Calculated properties

At the TASK level, O_i near the a-ZrO2/a-Al2O3 interface (depth 1.2 Å in a-Al2O3 from interface 2, q = 0: 1 Al, 1 O and 1 Zr neighbours, q = -2: 2 Al and 1 Zr neighbours) (remark: one site in one model; shallow levels aren't counted; the defect moves or rebonds away from this site; its depth differs with its charge) shows a lowest-formation-energy charge state with the Fermi level at the valence band edge of amorphous ZrO2 of 0.00 e and a stable charge state at the CBM of amorphous ZrO2 of -2 e.
According to rev-vdW-DF2, an ordered monolayer of C6H6O (R-OH → RO* + H*, R = phenyl, H* on a surface anion) on bare RuO2(110) (3.4 molecules per nm², 2 per cell) (remark: this kind of calculation missed its lab check; r2SCAN+rVV10's magnetism here may be an artefact; such tilts were far too large; without spin, though the layer may be magnetic) has an average angle between the molecular tails and the surface normal of 47 °.
At the r2SCAN+rVV10 level, the band of the Hf-N stretch of NH bonded to two Hf and Mo (mixed with the antisymmetric Hf-O stretch of OH bonded to two Hf; bend of OH bonded to two Hf and Mo; one mode per cell) at the reacting site after the step N-H* + MoO2Cl2 → N-MoO2Cl* + HCl on monoclinic HfO2(001) surface after amination, with 3.8 bridging NH2 per nm² and 3.8 bridging OH per nm² (cell area 1.1 nm²) (remark: the product may have lower forms; less sure, as it couples to atoms that were held) shows a relative weight of the specified vibration in the band of 22 %.
According to HSE06 on r2SCAN geometries, an O atom (bonded to 4 In at 2.10 to 2.26 Å) in amorphous indium-zinc oxide (5:1 In:Zn) (quenched structure 7, no defects) (remark: such values missed their lab check; a learned potential made the glass) has a ¹⁷O quadrupolar coupling constant C_Q of 2.71 MHz.
According to binary-encounter-Bethe (BEB) theory on Hartree-Fock orbitals with an ωB97M-V threshold, gaseous SiH2(NMe2) (name: (dimethylamido)dihydridosilicon) (remark: this method missed its lab check) has a maximum total ionisation cross section by electron impact of 11.8 Å².
According to DFT-r2SCAN, a Te vacancy in cubic zinc telluride (net magnetization 0 μB (q = +2), 1 μB (q = +1)) (remark: one charge is never the lowest (negative U); such values missed their lab check) has an E(q = +2, Req of q = +1) − E(q = +2, Req of q = +2) of 0.91 eV and an E(q = +1, Req of q = +2) − E(q = +1, Req of q = +1) of 0.55 eV.
According to DD-r2SCAN, the complex formed by a Sc dopant on a Si site and interstitial O in 4H-silicon carbide (ground-state structure at each charge state q) (remark: not checked against measurements) has a V_rel (q = 0) of 18.7 Å3, a rate of change of formation energy with (001) in-plane biaxial tensile strain at charge 0 of -701 meV/%, a rate of change of the formation energy with uniaxial-stress tensile strain along [100], q = 0, lowest value over orientations of -335 meV/% and a highest slope of formation energy vs. tensile strain among defect orientations, uniaxial stress along [100], charge 0 of -169 meV/%.
According to DFT-r2SCAN, NbAl3 (niobium trialuminide) (I4/mmm) (D022 structure, [111] tensile loading, all other stress components relaxed to zero) (remark: past the first instability in r2SCAN) has a σ_true (tension, ε = 30%) of 22.6 GPa.
At the ωB97M-V/SMD//B3LYP-D4 level, the aqueous cleavage of the Si-N bond of Si(NHSiH3)2(NH2)-NH2 (a cluster model of silicon nitride) by H3PO4 (3 further explicit waters, etchant at 1 mol/L, an alternative to the lowest path found, associative path) (remark: this method missed its lab check; ωB97M-V's Si-N barriers are far below those from measured etch rates) shows a largest free energy barrier at 25 °C measured from the reactants or any preceding minimum of 18.3 kJ/mol.
According to DFT-PBEsol, an Au dopant on a Ta site in rocksalt tantalum monocarbide (remark: a doubtful electronic state; it may have changed its form; not checked against measurements) has a change in defect formation energy at +2% biaxial strain in the (001) plane of -369 meV.
At the r2SCAN on r2SCAN+rVV10 geometries level, a W atom (in F5W; bonded to 5 F, and to O of the surface) of the adsorbed product of the step O-H* + WF6 → O-WF5* + HF on GaAs(110), with one OH on each top Ga and one H on each top As (coverage 0.74 per nm²) (remark: the surface is metastable, as it has a lower form; the product may have lower forms; less sure, as electrons probably drifted into a level that the hole pulls down) shows an atoms-in-molecules (AIM) charge on W with the core vacancy present and its charge counted of 3.09 e and a Bader electron gain ΔN of the adsorbate in response to core ionization (overestimates the transferred charge) of 0.79.
At the DFT-PBEsol level, the band of the antisymmetric C-H stretch of CH3 bonded to C (the higher in wavenumber of 2 such; one mode per cell) at the reacting site after the step ZnEt2 → ZnEt* + Et* on Ru(0001), with a quarter layer of O in hcp hollows (2×2) (1.0 nm² cell) (remark: the product may have lower forms) shows an average length of the stretching bonds of 1.102 Å.
At the HISS level, H_O in a-InSnO (In:Sn = 9:1) (remark: a learned potential made the glass; not checked against measurements; some of its traps are shallow in r2SCAN, and may ionise in a larger cell; leaves out sites that trap nothing; at some sites another trap is over 1 eV lower) shows a SD of the (+1/-1) CTL over sites of 0.48 eV and a SD of the (+1/-1) CTL over sites, with any downhill hop taken in both charge states of 0.52 eV.
At the HSE06 ΔSCF level, an N atom (bonded to 1 N at 1.52 Å and 3 Ga at 2.02 to 2.10 Å; 1.6 Å from the defect's centre; 6.4 Å into the GaN from the interface at the N face (000-1) of GaN) at a Ga vacancy (charge +3; 6.1 Å into the GaN from the interface at the Ga face (0001) of GaN) in a stack of Al2O3 on GaN(0001) (remark: atoms' shifts narrowly missed their lab check; one small model of the interface; the glass has partly ordered; atoms move off their sites) shows a N 1s binding energy shift with respect to the same atom without the defect of 2.16 eV.
At the rev-vdW-DF2 level, the splitting of surface-bound WO2Cl2 into adsorbed WO2Cl and one chlorine adatom on the silicon-terminated (112) face of tetragonal WSi2 precovered with 7.2 hydrogen atoms per square nanometer (surface cell area 1.24 nm²) (remark: this method missed its lab check on clean surfaces' barriers; the saddle has no imaginary mode on a rigid slab; the layer rearranges into a higher form than its reference, and a lower one may exist) shows a transition-state energy relative to the gas-phase reactant of -1.93 eV and a transition-state destabilization relative to the clean surface, both energies referenced to the gas (positive = less stable) of 0.25 eV.
According to LAK on r2SCAN geometries, a Ga atom (bonded to 4 O; 2.39 Å from the defect) at interstitial H (charge -1; as a hydroxyl; nearest metals Zn at 2.3 Å, Ga at 2.4 Å, Ga at 2.5 Å, Zn at 2.6 Å and Ga at 3.3 Å) in amorphous gallium-zinc oxide (2:1 Ga:Zn) (remark: such values missed their lab check; a learned potential made the glass; it may ionize in a larger cell; metals trap two of the electrons) has a ⁷¹Ga quadrupole coupling constant (C_Q) of -11.5 MHz.
At the HSE06 on r2SCAN geometries level, an added Cd atom in a-Si3N4 (energetically preferred site of each cell, arithmetic mean over cells) (remark: not checked against measurements; a learned potential made the glass; the guest binds to a flaw of the glass in some cells) shows a (+2/0) level relative to the valence band maximum of 1.92 eV.
According to r2SCAN-D4/SMD//B3LYP-D4, the splitting of the silicon model compound SiF3-SiH2SiH3 at the Si-Si bond by HF in water (3 additional explicit water molecules, 1 M etchant, associative mechanism) (remark: this method missed its lab check) has a G_rel of the reactant complex (RC) at 25 °C, with the infinitely separated reactants set to zero of 17.1 kJ/mol, a free energy of TS1 with respect to the isolated reactants at 25 °C (Si–F formation with 2 H transfers) of 18.8 kJ/mol, a relative Gibbs energy of the intermediate adduct (25 °C, separated reactants taken as zero) of -0.5 kJ/mol, a ΔG‡ measured from the separated reactants at 25 °C (TS2: Si–Si scission and H transfer) of 84.0 kJ/mol and a relative free energy of the product complex (PC) at 25 °C, with the sum of the isolated reactants set to zero of -97.4 kJ/mol.
At the DD-PBE0 on HSE06 geometries level, the complex formed by a Hf dopant on a Si site and a S dopant on an O site in low quartz (silicon dioxide) (defect charge +3, electron spin 1/2, point symmetry ~C1) shows a total spin population on the Hf atoms of 0.00 electrons, a total spin population on the O atoms of 0.25 electrons, a total spin population on the S atoms of 0.75 electrons and a total spin population on the Si atoms of 0.00 electrons.
According to PBEsol on HSE06 geometries, the complex formed by an Al dopant on an Y site and a Si dopant on an Y site in C-type yttria (charge 0, spin 1/2, on the Y site with 6 O at a mean 2.28 Å and the Y site with 6 O at a mean 2.28 Å, about C1 symmetry, nucleus: Y with 6 O at 2.20 to 2.72 Å, with the most spin) (remark: hardly checked against measurements for such a metal; this charge is never the stable one; the orbital term is left out, and may be large; the isotropic part lacks core polarization) has a ⁸⁹Y isotropic hyperfine coupling constant of -84.8 MHz and an anisotropic ⁸⁹Y hyperfine parameter b (A∥ = a + 2b) of -3.89 MHz.
According to ωB97M-V//ωB97X-D3(BJ), the gas-phase protolysis Ir(EtCp)(CO)2 + HCOOH → Ir(HCOO)(CO)2 + EtCpH (EtCpH: 1-ethylcyclopentadiene) has an Eckart transmission coefficient for the highest-energy transition state at 100 °C of 4.2, an Eckart transmission coefficient for the highest-energy transition state at 200 °C of 2.4, an Eckart transmission coefficient for the highest-energy transition state at 300 °C of 1.8 and an Eckart transmission coefficient for the highest-energy transition state at 400 °C of 1.5.
At the RPBE on r2SCAN geometries level, In on Nb's site in Nb4N3 (I4/mmm) (the lowest of the inequivalent sites, rich limits set by the pure elements or spontaneous vacancies, ignoring other compounds) (remark: not checked against measurements) shows a solution energy of In under Nb-rich conditions, relative to bulk In of 3.52 eV and a solution energy of In under N-rich conditions, relative to bulk In of 2.14 eV.
At the rev-vdW-DF2 with HSE06 band edges level, a Sr dopant on a Ge site in ordered GeSe0.75S0.25 (P-1) (ordered alloy, site 2i, nearest neighbors S ×1 and Se ×2, mean distance 2.53 Å, μ set to pure-element values) (remark: not converged with the cell's size; not checked against measurements) shows a formation energy (EF = Eg/2) of -3.26 eV and a most stable charge state with the Fermi level at midgap of 0.00 e.
At the optB86b-vdW level, a ZrS2-supported PtSSe layer (S-Pt-Se bottom to top) in the registry halfway between AbC AcB and AbC BaC (stacking listed bottom to top, anions in uppercase, layers strained to a common in-plane lattice constant) (remark: not checked against measurements) shows an electrostatic potential difference (vacuum above minus vacuum below) of 659.2 mV.
At the DD-RSH-CAM level, Ba on Ti's site in cubic SrTiO3 (Pm-3m) shows a (0/-2) level relative to the valence band maximum of 2.05 eV and a (0/-2) level's depth below the conduction band minimum of 2.22 eV.
At the LAK on r2SCAN geometries level, a Zn atom (bonded to 5 O; to 4 O without the defect; 2.36 Å from the defect) at interstitial H (charge -1; as a hydroxyl; nearest metals Zn at 2.2 Å, Zn at 2.3 Å, Zn at 2.3 Å, Zn at 2.4 Å and Zn at 2.5 Å) in amorphous gallium-zinc oxide (1:5 Ga:Zn) (remark: such values missed their lab check; a learned potential made the glass; it may ionize in a larger cell; metals trap two of the electrons, and in HSE06 such forms are almost never as stable as charge +1) shows a ⁶⁷Zn quadrupolar coupling constant C_Q of 17.4 MHz.
At the B3LYP-D4/C-PCM level, the cleavage of the Si-H bond of SiH2(CH3)-H (a cluster model of hydrogen-rich SiC or SiCO) by HF2⁻ in aqueous solution (3 additional explicit water molecules, 1 M etchant, associative mechanism) (remark: this method missed its lab check) shows a Gibbs energy change at 25 °C on going from the structure at the foot of the ωB97M-V barrier to the one at its top of 90.8 kJ/mol.
At the CCSD(T)//ωB97X-D3(BJ) level, the gas-phase dissociative ionization e⁻ + BCl3(NMe3) → BCl3⁺ + NMe3 + 2 e⁻ (remark: not checked against measurements) shows an Eth (thermochemical, 0 K) of 12.96 eV.
At the LAK on r2SCAN geometries level, an O atom (bonded to 3 Ga; 3.23 Å from the defect) at interstitial H (charge +1; as a hydroxyl; nearest metals Ga at 2.4 Å, Ga at 2.5 Å, In at 2.7 Å, Ga at 2.9 Å and Ga at 3.0 Å) in amorphous oxide with a metal composition of In:Ga:Zn = 2:3:1 (remark: such values missed their lab check; a learned potential made the glass) shows a ¹⁷O quadrupolar coupling constant C_Q of 5.35 MHz.
According to PW6B95-D3(BJ)//ωB97X-D3(BJ), the bimolecular gas-phase exchange InHF2 + SiH4 → InH2F + SiH3F (remark: not checked against measurements) has a ΔrH(298 K) of -68.2 kJ/mol.
At the HSE06 on r2SCAN geometries level, a Zn atom (bonded to 3 O; 3.72 Å from the defect) at an O vacancy (charge 0; the missing O was bonded to 4 Zn; nearest metals Zn at 1.6 Å, Zn at 1.7 Å, Zn at 1.8 Å, Zn at 2.0 Å and Zn at 3.4 Å) in amorphous indium-zinc oxide (1:5 In:Zn) (remark: such values missed their lab check; a learned potential made the glass) shows a ⁶⁷Zn quadrupolar coupling constant C_Q of 52.0 MHz.
According to rev-vdW-DF2 on r2SCAN+rVV10 geometries, the reaction Si-O + NH3 → Si-NH2 + H-O of one molecule with one Si-O bond in amorphous Y2Si2O7 (mean over 3 typical bonds) (remark: barely checked against measurements; a learned potential made the glass; probably about 0.2 eV too low, to judge by coupled cluster on molecules; the search is unsure in glasses with a metal; at some sites a higher saddle may lie on the way; at some sites it includes a lasting rearrangement of the glass; at some sites the H passes by way of another atom) has a transition state energy ETS (referenced to the free gas and pristine glass) of 2.46 eV.